First-principles data

Electrons in La2ScTaO7 (Imma) was studied in HSE06+SOC, where its Seebeck coefficient S at T = 900 K and doping concentration 1e+18 cm⁻³ equals -729 μV K⁻¹, its Seebeck coefficient S at T = 900 K and doping concentration 1e+19 cm⁻³ equals -530 μV K⁻¹, its Seebeck coefficient S at T = 900 K and doping concentration 1e+20 cm⁻³ equals -333 μV K⁻¹ and its Seebeck coefficient S at T = 900 K and doping concentration 1e+21 cm⁻³ equals -138 μV K⁻¹.

Within r2SCAN+SOC, p-type conduction in β-lithium orthotantalate (C2/c, monoclinic) (remark: The holes are so heavy that they may hop rather than move in bands, which the calculation assumes) is found to have a Seebeck coefficient S at T = 900 K and doping concentration 1e+18 cm⁻³ of 897 μV K⁻¹, a Seebeck coefficient S at T = 900 K and doping concentration 1e+19 cm⁻³ of 698 μV K⁻¹, a Seebeck coefficient S at T = 900 K and doping concentration 1e+20 cm⁻³ of 500 μV K⁻¹ and a Seebeck coefficient S at T = 900 K and doping concentration 1e+21 cm⁻³ of 304 μV K⁻¹.

Within HSE06+SOC, p-type conduction in sodium selenate (Fddd, orthorhombic) (remark: The holes are so heavy that they may hop rather than move in bands, which the calculation assumes) is found to have a Seebeck coefficient S at T = 900 K and doping concentration 1e+18 cm⁻³ of 847 μV K⁻¹, a Seebeck coefficient S at T = 900 K and doping concentration 1e+19 cm⁻³ of 648 μV K⁻¹, a Seebeck coefficient S at T = 900 K and doping concentration 1e+20 cm⁻³ of 450 μV K⁻¹ and a Seebeck coefficient S at T = 900 K and doping concentration 1e+21 cm⁻³ of 251 μV K⁻¹.

N-type conduction in Ba₂MoO₃F₄ (Cc, monoclinic) was studied in r2SCAN+SOC, where its Seebeck coefficient S at T = 900 K and doping concentration 1e+18 cm⁻³ equals -792 μV K⁻¹, its Seebeck coefficient S at T = 900 K and doping concentration 1e+19 cm⁻³ equals -594 μV K⁻¹, its Seebeck coefficient S at T = 900 K and doping concentration 1e+20 cm⁻³ equals -395 μV K⁻¹ and its Seebeck coefficient S at T = 900 K and doping concentration 1e+21 cm⁻³ equals -198 μV K⁻¹.

N-type conduction in elpasolite Cs₂NaScF₆ (Fm3̄m, cubic) was studied in r2SCAN+SOC (remark: The electrons are so heavy that they may hop rather than move in bands, which the calculation assumes), where its Seebeck coefficient S at T = 900 K and doping concentration 1e+18 cm⁻³ equals -895 μV K⁻¹, its Seebeck coefficient S at T = 900 K and doping concentration 1e+19 cm⁻³ equals -696 μV K⁻¹, its Seebeck coefficient S at T = 900 K and doping concentration 1e+20 cm⁻³ equals -498 μV K⁻¹ and its Seebeck coefficient S at T = 900 K and doping concentration 1e+21 cm⁻³ equals -297 μV K⁻¹.

N-type conduction in potassium tungstate (C2/m, monoclinic) was studied in r2SCAN+SOC, where its Seebeck coefficient S at T = 900 K and doping concentration 1e+18 cm⁻³ equals -625 μV K⁻¹, its Seebeck coefficient S at T = 900 K and doping concentration 1e+19 cm⁻³ equals -428 μV K⁻¹, its Seebeck coefficient S at T = 900 K and doping concentration 1e+20 cm⁻³ equals -242 μV K⁻¹ and its Seebeck coefficient S at T = 900 K and doping concentration 1e+21 cm⁻³ equals -106 μV K⁻¹.

Electrons in LaAgO2 (P63/mmc) was studied in r2SCAN+SOC, where its Seebeck coefficient S at T = 900 K and doping concentration 1e+18 cm⁻³ equals -702 μV K⁻¹, its Seebeck coefficient S at T = 900 K and doping concentration 1e+19 cm⁻³ equals -504 μV K⁻¹, its Seebeck coefficient S at T = 900 K and doping concentration 1e+20 cm⁻³ equals -315 μV K⁻¹ and its Seebeck coefficient S at T = 900 K and doping concentration 1e+21 cm⁻³ equals -158 μV K⁻¹.

Within r2SCAN+SOC, p-type conduction in lead titanium oxide (Pb₂TiO₄) (Pnma, orthorhombic) is found to have a Seebeck coefficient S at T = 900 K and doping concentration 1e+18 cm⁻³ of 758 μV K⁻¹, a Seebeck coefficient S at T = 900 K and doping concentration 1e+19 cm⁻³ of 560 μV K⁻¹, a Seebeck coefficient S at T = 900 K and doping concentration 1e+20 cm⁻³ of 362 μV K⁻¹ and a Seebeck coefficient S at T = 900 K and doping concentration 1e+21 cm⁻³ of 174 μV K⁻¹.

P-type conduction in Bi₂Ge₂Te₅ (R3m, rhombohedral) was studied in HSE06+SOC, where its Seebeck coefficient S at T = 900 K and doping concentration 1e+18 cm⁻³ equals -19 μV K⁻¹, its Seebeck coefficient S at T = 900 K and doping concentration 1e+19 cm⁻³ equals -15 μV K⁻¹, its Seebeck coefficient S at T = 900 K and doping concentration 1e+20 cm⁻³ equals 15 μV K⁻¹ and its Seebeck coefficient S at T = 900 K and doping concentration 1e+21 cm⁻³ equals 44 μV K⁻¹.

Electrons in Rb2AgVS4 (Fddd) was studied in r2SCAN+SOC (remark: The undoped crystal's own electrons and holes change the coefficient by 10 μV/K or more up to 10¹⁸ per cm³ at 900 K, and the second set's often at heavier doping and lower temperature too. Those values hang on the gap, and on giving electrons and holes the same relaxation time. r2SCAN usually makes a gap too narrow. HSE06 gives these bands a gap of 2.36 eV; The electrons are so heavy that they may hop rather than move in bands, which the calculation assumes), where its Seebeck coefficient S at T = 900 K and doping concentration 1e+18 cm⁻³ equals -797 μV K⁻¹, its Seebeck coefficient S at T = 900 K and doping concentration 1e+19 cm⁻³ equals -636 μV K⁻¹, its Seebeck coefficient S at T = 900 K and doping concentration 1e+20 cm⁻³ equals -438 μV K⁻¹ and its Seebeck coefficient S at T = 900 K and doping concentration 1e+21 cm⁻³ equals -241 μV K⁻¹.

Within r2SCAN+SOC, electrons in MgBe2Se3 (Cc) is found to have a Seebeck coefficient S at T = 900 K and doping concentration 1e+18 cm⁻³ of -561 μV K⁻¹, a Seebeck coefficient S at T = 900 K and doping concentration 1e+19 cm⁻³ of -366 μV K⁻¹, a Seebeck coefficient S at T = 900 K and doping concentration 1e+20 cm⁻³ of -198 μV K⁻¹ and a Seebeck coefficient S at T = 900 K and doping concentration 1e+21 cm⁻³ of -72 μV K⁻¹.

Within r2SCAN+SOC, n-type conduction in Ba₂SnTe₂S₂ (P2₁/m, monoclinic) (remark: The undoped crystal's own electrons and holes change the coefficient by 10 μV/K or more up to 10¹⁸ per cm³ at 900 K, and the second set's often at heavier doping and lower temperature too. Those values hang on the gap, and on giving electrons and holes the same relaxation time. r2SCAN usually makes a gap too narrow. HSE06 gives these bands a gap of 1.30 eV) is found to have a Seebeck coefficient S at T = 900 K and doping concentration 1e+18 cm⁻³ of -558 μV K⁻¹, a Seebeck coefficient S at T = 900 K and doping concentration 1e+19 cm⁻³ of -391 μV K⁻¹, a Seebeck coefficient S at T = 900 K and doping concentration 1e+20 cm⁻³ of -209 μV K⁻¹ and a Seebeck coefficient S at T = 900 K and doping concentration 1e+21 cm⁻³ of -86 μV K⁻¹.

Within HSE06+SOC, p-type conduction in barium scandium fluoride (BaScF₅) (C2/c, monoclinic) (remark: The holes are so heavy that they may hop rather than move in bands, which the calculation assumes) is found to have a Seebeck coefficient S at T = 900 K and doping concentration 1e+18 cm⁻³ of 921 μV K⁻¹, a Seebeck coefficient S at T = 900 K and doping concentration 1e+19 cm⁻³ of 723 μV K⁻¹, a Seebeck coefficient S at T = 900 K and doping concentration 1e+20 cm⁻³ of 524 μV K⁻¹ and a Seebeck coefficient S at T = 900 K and doping concentration 1e+21 cm⁻³ of 327 μV K⁻¹.

Within HSE06+SOC, p-type conduction in strontium yttrium sulfide (SrY₂S₄) (Pnma, orthorhombic) is found to have a Seebeck coefficient S at T = 900 K and doping concentration 1e+18 cm⁻³ of 672 μV K⁻¹, a Seebeck coefficient S at T = 900 K and doping concentration 1e+19 cm⁻³ of 474 μV K⁻¹, a Seebeck coefficient S at T = 900 K and doping concentration 1e+20 cm⁻³ of 282 μV K⁻¹ and a Seebeck coefficient S at T = 900 K and doping concentration 1e+21 cm⁻³ of 123 μV K⁻¹.

Within r2SCAN+SOC, holes in BaSrCu2S2F2 (P4mm) is found to have a Seebeck coefficient S at T = 900 K and doping concentration 1e+18 cm⁻³ of 749 μV K⁻¹, a Seebeck coefficient S at T = 900 K and doping concentration 1e+19 cm⁻³ of 551 μV K⁻¹, a Seebeck coefficient S at T = 900 K and doping concentration 1e+20 cm⁻³ of 353 μV K⁻¹ and a Seebeck coefficient S at T = 900 K and doping concentration 1e+21 cm⁻³ of 157 μV K⁻¹.

Electrons in CaH2P2O7 (C2/c) was studied in HSE06+SOC, where its Seebeck coefficient S at T = 900 K and doping concentration 1e+18 cm⁻³ equals -554 μV K⁻¹, its Seebeck coefficient S at T = 900 K and doping concentration 1e+19 cm⁻³ equals -357 μV K⁻¹ and its Seebeck coefficient S at T = 900 K and doping concentration 1e+20 cm⁻³ equals -173 μV K⁻¹.

N-type conduction in In₄GeS₃ (I4/mmm, tetragonal) was studied in HSE06+SOC, where its Seebeck coefficient S at T = 900 K and doping concentration 1e+18 cm⁻³ equals -8 μV K⁻¹, its Seebeck coefficient S at T = 900 K and doping concentration 1e+19 cm⁻³ equals -8 μV K⁻¹, its Seebeck coefficient S at T = 900 K and doping concentration 1e+20 cm⁻³ equals -7 μV K⁻¹ and its Seebeck coefficient S at T = 900 K and doping concentration 1e+21 cm⁻³ equals -5 μV K⁻¹.

P-type conduction in vysotskite (palladium sulfide) (P4₂/m, tetragonal) was studied in r2SCAN+SOC (remark: The undoped crystal's own electrons and holes change the coefficient by 10 μV/K or more up to 10¹⁹ per cm³ at 300 K, up to 10²⁰ at 600 K and up to 10²¹ at 900 K, and the second set's often at heavier doping and lower temperature too. Those values, of which some even have their sign reversed, hang on the gap, and on giving electrons and holes the same relaxation time. r2SCAN usually makes a gap too narrow. HSE06 gives these bands a gap of 0.87 eV), where its Seebeck coefficient S at T = 900 K and doping concentration 1e+18 cm⁻³ equals -102 μV K⁻¹, its Seebeck coefficient S at T = 900 K and doping concentration 1e+19 cm⁻³ equals -97 μV K⁻¹, its Seebeck coefficient S at T = 900 K and doping concentration 1e+20 cm⁻³ equals -29 μV K⁻¹ and its Seebeck coefficient S at T = 900 K and doping concentration 1e+21 cm⁻³ equals 194 μV K⁻¹.

P-type conduction in Ag₂GeS₃ (Cc, monoclinic) was studied in r2SCAN+SOC (remark: The undoped crystal's own electrons and holes change the coefficient by 10 μV/K or more up to 10¹⁹ per cm³ at 900 K, and the second set's often at heavier doping and lower temperature too. Those values, of which some even have their sign reversed, hang on the gap, and on giving electrons and holes the same relaxation time. r2SCAN usually makes a gap too narrow. HSE06 gives these bands a gap of 1.54 eV), where its Seebeck coefficient S at T = 900 K and doping concentration 1e+18 cm⁻³ equals -35 μV K⁻¹, its Seebeck coefficient S at T = 900 K and doping concentration 1e+19 cm⁻³ equals 554 μV K⁻¹, its Seebeck coefficient S at T = 900 K and doping concentration 1e+20 cm⁻³ equals 380 μV K⁻¹ and its Seebeck coefficient S at T = 900 K and doping concentration 1e+21 cm⁻³ equals 187 μV K⁻¹.

N-type conduction in Ca₆TeSe₅ (C2/m, monoclinic) was studied in r2SCAN+SOC, where its Seebeck coefficient S at T = 900 K and doping concentration 1e+18 cm⁻³ equals -636 μV K⁻¹, its Seebeck coefficient S at T = 900 K and doping concentration 1e+19 cm⁻³ equals -438 μV K⁻¹, its Seebeck coefficient S at T = 900 K and doping concentration 1e+20 cm⁻³ equals -244 μV K⁻¹ and its Seebeck coefficient S at T = 900 K and doping concentration 1e+21 cm⁻³ equals -84 μV K⁻¹.

N-type conduction in barium hafnium oxide (Ba₆HfO₈) (Fm3̄m, cubic) was studied in HSE06+SOC, where its Seebeck coefficient S at T = 900 K and doping concentration 1e+18 cm⁻³ equals -609 μV K⁻¹, its Seebeck coefficient S at T = 900 K and doping concentration 1e+19 cm⁻³ equals -412 μV K⁻¹, its Seebeck coefficient S at T = 900 K and doping concentration 1e+20 cm⁻³ equals -233 μV K⁻¹ and its Seebeck coefficient S at T = 900 K and doping concentration 1e+21 cm⁻³ equals -128 μV K⁻¹.

P-type conduction in Cu₂HgSnTe₂Se₂ (C2, monoclinic) was studied in r2SCAN+SOC (remark: The undoped crystal's own electrons and holes change the coefficient by 10 μV/K or more up to 10¹⁹ per cm³ at 300 K, up to 10²⁰ at 600 K and up to 10²⁰ at 900 K, and the second set's often at heavier doping and lower temperature too. Those values, of which some even have their sign reversed, hang on the overlap, and on giving electrons and holes the same relaxation time. r2SCAN can close a real gap. HSE06 gives these bands a gap of 0.27 eV), where its Seebeck coefficient S at T = 900 K and doping concentration 1e+18 cm⁻³ equals -60 μV K⁻¹, its Seebeck coefficient S at T = 900 K and doping concentration 1e+19 cm⁻³ equals -50 μV K⁻¹, its Seebeck coefficient S at T = 900 K and doping concentration 1e+20 cm⁻³ equals 60 μV K⁻¹ and its Seebeck coefficient S at T = 900 K and doping concentration 1e+21 cm⁻³ equals 123 μV K⁻¹.

P-type conduction in Ba(ClO₃)₂·H₂O (C2/c, monoclinic) was studied in HSE06+SOC (remark: The holes are so heavy that they may hop rather than move in bands, which the calculation assumes), where its Seebeck coefficient S at T = 900 K and doping concentration 1e+18 cm⁻³ equals 850 μV K⁻¹, its Seebeck coefficient S at T = 900 K and doping concentration 1e+19 cm⁻³ equals 651 μV K⁻¹, its Seebeck coefficient S at T = 900 K and doping concentration 1e+20 cm⁻³ equals 453 μV K⁻¹ and its Seebeck coefficient S at T = 900 K and doping concentration 1e+21 cm⁻³ equals 254 μV K⁻¹.

Holes in C6H6AgBF4N4 (Pc) was studied in HSE06+SOC, where its Seebeck coefficient S at T = 900 K and doping concentration 1e+18 cm⁻³ equals 723 μV K⁻¹, its Seebeck coefficient S at T = 900 K and doping concentration 1e+19 cm⁻³ equals 524 μV K⁻¹, its Seebeck coefficient S at T = 900 K and doping concentration 1e+20 cm⁻³ equals 327 μV K⁻¹ and its Seebeck coefficient S at T = 900 K and doping concentration 1e+21 cm⁻³ equals 137 μV K⁻¹.